[DFT-PBEsol] orthorhombic Mn6Ta3Zr2Hf in No. 65 (remark: doubtful: it relaxed to a cell whose proportions differ from the given one's by over 8%): alloy formation enthalpy from the P4/mmm parent compounds HfTaMn2 and ZrTaMn2 = 0.313 meV atom⁻¹, Poisson's ratio (Voigt–Reuss–Hill average) = 0.320, vL (polycrystal) = 5.225 km s⁻¹, isotropic aggregate VS = 2.687 km s⁻¹, Debye temperature ΘD from the average sound velocity = 366.7 K